DFT results

Within r2SCAN, Sc2WO6 (scandium tungsten oxide) (space group P2_12_12, orthorhombic) is found to have a cell volume per atom of 12 A^3/atom.

Experimentally, CaSe (Fm-3m) has a formation enthalpy of -368.4 kJ/mol. Within HSE06, NaCl-type calcium monoselenide is found to have a heat of formation of -2.2 eV atom⁻¹.

Within r2SCAN, Cs2Cd6As5 (cesium cadmium arsenide) (space group R-3m, rhombohedral) is found to have a Fermi velocity (RMS average) of 2.27 10⁵ m/s and a middle plasma frequency divided by the lowest of 3.5.

Zr5Sn3 intermetallic (space group P6_3/mcm, hexagonal) was studied in a learned potential, Reuss's bound at 300 K, on a structure that the potential relaxed and DFT didn't, where its bulk modulus in the Reuss approximation at 300 K computed with a machine-learned force field equals 111.3 GPa.

TbMg intermetallic (space group Pm-3m, cubic) was studied in PBEsol, quasi-harmonic to first order, where its average linear thermal expansion coefficient from 300 to 1000 K calculated with PBEsol equals 16.1 ppm/°C, its orientationally averaged linear TEC α at T = 300 K (GGA-PBEsol) equals 15.0 ppm/°C, its Grüneisen γ (PBEsol, 300 K) equals 1.24 and its isochoric thermal pressure coefficient at 300 K calculated with the PBEsol functional equals 1.92 MPa/K.

Li2ScIn intermetallic (space group Fm-3m, cubic) was studied in PBEsol, where its heat of formation equals -0.3 eV atom⁻¹.

MgTaOs2 intermetallic (space group Fm-3m, cubic) was studied in r2SCAN, where its cell volume per atom equals 15 A^3/atom.

Within r²SCAN+rVV10, Na3Li2Bi4 intermetallic (space group I4/mmm, tetragonal) is found to have a crystal density of 6.67 g/cm^3, an energy above the lowest-energy combination of other phases of 20 meV per atom, a cohesive energy of the solid of 2.29 eV atom⁻¹ and an electronic density of states at the Fermi level N(EF) of 0.25 per eV per atom.